optB88-vdW//rev-vdW-DF2 gives COOH* → CO₂* + H* on Mo(110) already carrying 10.7 × 10¹⁴ O adatoms/cm² (surface cell area 1.12 nm²) (remark: the same calculation in rev-vdW-DF2 missed its lab check on clean surfaces' barriers; the layer rearranges into a lower form than its reference; the layer has a lower arrangement that the search missed; the barrier may be far too high, as the path may not begin at the reactant's lowest pose; the layer rearranges into a higher form than its reference, and a lower one may exist) a reverse barrier height, Eb,rev, from products at infinite separation on the surface of 1.29 eV.
r2SCAN+rVV10//rev-vdW-DF2 gives the reaction H2* → 2 H* on Ru(0001) precovered with 1.3 cymene per nm² (1.59 nm² cell, cymene: p-cymene) (remark: the same calculation in rev-vdW-DF2 missed its lab check on clean surfaces' barriers; the top lies below the separated reactants or products) a reverse barrier height, Eb,rev, from products at infinite separation on the surface of 0.82 eV and an ETS relative to the gas-phase reactant of -0.64 eV.
r2SCAN+rVV10//rev-vdW-DF2 predicts that the reaction N2* → 2 N* on Rh(111) precovered with 9.9 O per nm² (1.01 nm² cell) (remark: the same calculation in rev-vdW-DF2 missed its lab check on clean surfaces' barriers; the layer rearranges into a higher form than its reference, and a lower one may exist; the barrier may be too high, as the path starts above the reactants' lowest state; the search may have missed a lower arrangement of the layer; the slab's lower magnetic state isn't used) has a reverse barrier height, Eb,rev, from products at infinite separation on the surface of 1.48 eV.